Computed values

Task: estimate the r²SCAN result for the (11-20) surface of YPd2Si [P63/mmc] (10.6 Å film).
Answer: density of states within about 0.2 eV of the Fermi level 0.547 states/eV per atom

Q: What does GGA-PBEsol give for Vac_{Y}⁰ in YCoAl₅ [P4/mmm] (28-atom host supercell, chemical potentials taken from the elemental phases)?
A: The formation energy is 3.0 eV.

Task: estimate the DFT-LDA result for Si_{Ge} (site 3 of 3) in Sr₂Zn₃InGe₄ [P4̄m2] (25% Si doping).
Answer: density of states within about 0.4 eV of the Fermi level 0.251 states/eV per atom

Task: estimate the HSEsol+SOC result for ZnSb₂(001) surface [P2₁/c] (slab thickness = 8.6 Å).
Answer: theoretical smallest direct gap 1.164 eV

Q: What does r²SCAN give for the (010) surface of Sc6IrCo5 [Cmmm] (13.1 Å film) (remark: doubtful)?
A: The spin polarisation near the Fermi level is -15.81 %.

Task: estimate the DFT-LDA result for a neutral H interstitial in Mg8LaZn4 [I4/mmm] (52-atom cell) (remark: doubtful).
Answer: density of states within about 0.4 eV of the Fermi level 0.304 states/eV per atom

Q: What does HSE give for Be substituting for Pt in L12 Pt3Sn [Pm-3m] (16.7% Be)?
A: The density of states within about 0.4 eV of the Fermi level is 0.328 states/eV per atom.

Task: estimate the GGA-PBEsol result for Pt substituting for Cu (next to 5 In and 9 Ni) in Ni5Cu3In4 [P3m1] (1 in 9).
Answer: substitution energy -0.5 eV

Task: estimate the r²SCAN result for ScRhCuSi₂(100) surface [I4̄m2] (slab thickness = 5.7 Å).
Answer: density of states within about 0.2 eV of the Fermi level 0.759 states/eV per atom

Task: estimate the PBEsol+DMFT result for Ru_{W} in wolframite-type zinc tungstate (substituted fraction x = 1/4).
Answer: largest lasting moment of a d shell in the paramagnet 1.473 μB and largest instantaneous moment of a d shell 2.074 μB

Task: estimate the HSE result for La_{Nb} in fergusonite yttrium niobate [C2/c] (substituted fraction x = 1/4) (remark: doubtful: it includes the strain energy of another functional's geometry).
Answer: substitution energy 4.3 eV

Q: What does GGA-PBEsol give for D019 MoIr₃(0001) surface (slab thickness = 4.4 Å)?
A: The work function is 5.3 eV.

Task: estimate the r2SCAN+D3(BJ) result for the (112̄0) facet of bismuth indate (BiInO₃) [R3c] (slab thickness = 8.8 Å).
Answer: surface energy 1.3 J/m²

Q: What does GGA-PBEsol give for SrLaCu₂As₂(112̄0) surface [P3̄m1] (slab thickness = 6.2 Å)?
A: The density of states within about 0.2 eV of the Fermi level is 0.488 states/eV per atom.

Q: What does optPBE-vdW give for Fe_{S} in sulphur trioxide (SO₃) [P2₁/c] (substituted fraction x = 1/8) (remark: doubtful: it includes the strain energy of another functional's geometry)?
A: The substitution energy is 1.3 eV.

Q: What does MACE-MPA-0 (machine-learned potential) give for La₄Cu₄S₇O [R3m]?
A: The formation energy is -1.5 eV per atom.

Q: What does HSE give for ordered Mg₀.₅Cd₀.₂₅Zn₀.₂₅O [P3m1]?
A: The formation energy is -2.0 eV per atom.

Task: estimate the GGA-PBEsol result for Vac_{B}⁰ (site 2 of 2) in Ca₄LuB₃O₁₀ [Cm] (36-atom host supercell, chemical potentials taken from the elemental phases).
Answer: formation energy 8.8 eV

Q: What does DFT-LDA give for S_{Sb} in Ga₄SnSb₂Se [I4̄2m] (substituted fraction x = 1/8) (remark: doubtful: it includes the strain energy of another functional's geometry)?
A: The substitution energy is -0.4 eV.

Q: What does r2SCAN+rVV10 give for Mn_{Ta} (site 2 of 2) in 6R-tantalum diselenide (substituted fraction x = 1/8)?
A: The lattice constant a is 3.466 Å, the lattice constant c is 38.20 Å, the mean distance from the doped site to its 6 nearest neighbours is 2.590 Å and the change in volume per atom is 0.301 %.

Q: What does r2SCAN+rVV10 give for the (101) surface of V3Cr2Ru [P4/mmm] (5.5 Å film)?
A: The work function is 4.0 eV.

Task: estimate the HSE result for Vac_{Co}⁰ in ZrCoSi₃ [Cmmm] (50-atom host supercell, chemical potentials taken from the elemental phases) (remark: doubtful: it includes the strain energy of another functional's geometry).
Answer: formation energy 1.3 eV

Task: estimate the HSE result for Na₆P₂SbSe₇ [R3m] (dopants on mutually distant sites) (remark: doubtful: it includes the strain energy of another functional's geometry).
Answer: interaction energy of the pair (negative for attraction) -0.200 eV

Q: What does r²SCAN give for ordered In₂.₅Ga₀.₅F₄ [I4̄]?
A: The theoretical widest gap near the Fermi level is 2.620 eV and the theoretical gap between filled and empty levels is 2.620 eV.